DFT results

At the ωB97X-D3(BJ) level, the transition state for the gas-phase protolysis reaction SiCl4 + H2O2 → SiCl3OOH + HCl (singlet PES) shows a magnitude of the imaginary frequency of 556 cm-1 and a total Hirshfeld charge on the first reactant's atoms of -0.14 e.